Simulation summary

AgF (P63/mmc) was studied in DFT-r2SCAN, where its enthalpy of formation equals -1.13 eV/atom. In experiments on AgF (NaCl type, Fm-3m), the formation enthalpy is -204.4 kJ/mol (298 K).

Within DFT-HSE06, CoFeF6 (R-3) is found to have an enthalpy of formation of -2.47 eV/atom.

Within DFT-r2SCAN, UAs2 (Pnma) is found to have an enthalpy of formation of -0.85 eV/atom. When UAs2 (P4/nmm) is measured, the formation enthalpy is -251 kJ/mol (298 K).

Within r2SCAN+rVV10, NaTlCl2 (Cmcm) is found to have an enthalpy of formation of -1.64 eV/atom.

ferripyrophyllite (FeSi2O5(OH)) (P-1) was studied in r2SCAN+U, where its enthalpy of formation equals -2.45 eV/atom.

PdPtCu (I4mm) was studied in DFT-r2SCAN, where its enthalpy of formation equals -0.11 eV/atom.

Within DFT-r2SCAN, Mn2PdAs (P21/m) is found to have an enthalpy of formation of -0.44 eV/atom.

Within DFT-PBE, K2ZnO2 (Ibam) is found to have an enthalpy of formation of -1.30 eV/atom.

RhSi3P3 (Cm) was studied in DFT-r2SCAN, where its enthalpy of formation equals -0.49 eV/atom.

Within DFT-r2SCAN, Pt2InSn (P-6m2) is found to have an enthalpy of formation of -0.62 eV/atom.

HoAu2 (I4/mmm) was studied in DFT-PBE, where its enthalpy of formation equals -0.89 eV/atom.

TaNi (P4/mmm) was studied in DFT-r2SCAN, where its enthalpy of formation equals -0.22 eV/atom.

KAgTe (P63/mmc) was studied in HSEsol, where its enthalpy of formation equals -0.75 eV/atom.

IrSbSe2S (Pnma) was studied in r2SCAN+rVV10, where its enthalpy of formation equals -0.38 eV/atom.

Within DFT-r2SCAN, CsAgF3 (I4/mcm) is found to have an enthalpy of formation of -2.09 eV/atom.

Within DFT-r2SCAN, CaCuO2 (Cmcm) is found to have an enthalpy of formation of -1.99 eV/atom.

OsBe2 (P63/mmc) was studied in DFT-PBE, where its enthalpy of formation equals -0.26 eV/atom.

Within r2SCAN+rVV10, ThCr2Si2-type TlCo2Se2 is found to have an enthalpy of formation of -0.26 eV/atom.

Sr2CuCoO4 (P42/mcm) was studied in DFT-r2SCAN, where its enthalpy of formation equals -1.97 eV/atom.

Y2Mn3Ru (P63/mmc) was studied in DFT-r2SCAN, where its enthalpy of formation equals -0.20 eV/atom.

Fe3Te (Pmmn) was studied in DFT-r2SCAN, where its enthalpy of formation equals 0.00 eV/atom.

CsVSe2 (P-1) was studied in DFT-r2SCAN, where its enthalpy of formation equals -1.21 eV/atom.

Within DFT-r2SCAN, LiCoFeO4 (Cm) is found to have an enthalpy of formation of -1.58 eV/atom.

Li2NiSn2 (I41/amd) was studied in DFT-r2SCAN, where its enthalpy of formation equals -0.34 eV/atom.

Mg2PdO4 (Imma) was studied in DFT-PBE, where its enthalpy of formation equals -1.73 eV/atom.

SrLaScO4 (Cmc21) was studied in DFT-r2SCAN, where its enthalpy of formation equals -3.56 eV/atom.

RbAu3S2 (P-3m1) was studied in r2SCAN+rVV10, where its enthalpy of formation equals -0.47 eV/atom.

LiMnO3 (Cc) was studied in DFT-r2SCAN, where its enthalpy of formation equals -1.73 eV/atom.

Within DFT-r2SCAN, SiCO4 (I-4) is found to have an enthalpy of formation of -1.95 eV/atom.

CaPbS2 (P4/nmm) was studied in DFT-r2SCAN, where its enthalpy of formation equals -1.54 eV/atom.

Within r2SCAN+rVV10, LaRuGe (P4/nmm) is found to have an enthalpy of formation of -0.74 eV/atom.

Within DFT-r2SCAN, AgBiO2 (C2/m) is found to have an enthalpy of formation of -0.81 eV/atom.